First-principles data

Crystal	Symmetry	Case	Method	Result
CsCl-type RhMg	Pm-3m	-	PET-OMAD-S (machine-learned potential)	speed of sound (longitudinal, polycrystalline) 5.330 km s⁻¹; polycrystalline transverse sound velocity 2.945 km s⁻¹; Debye characteristic temperature from elastic data 399.5 K
Ba2AuP	Fm-3m	ε_biax = -1.5% in the (111) plane	PBEsol+D3	strain energy per atom 3.418 meV per atom; mean biaxial stress (tension positive) -1.278 GPa